First-principles data

| formula | case | method | remark | energy relative to the polar Pca21 film [meV per formula unit] |
|---|---|---|---|---|
| orthorhombic Hf0.5Zr0.5O2 (space group Pbca, antipolar) | clamped to the polar phase's (101) plane at -2% biaxial strain, in its own lowest orientation, one quasi-random Hf16Zr16O64 cell | r²SCAN | not checked against measurements | -22.7 |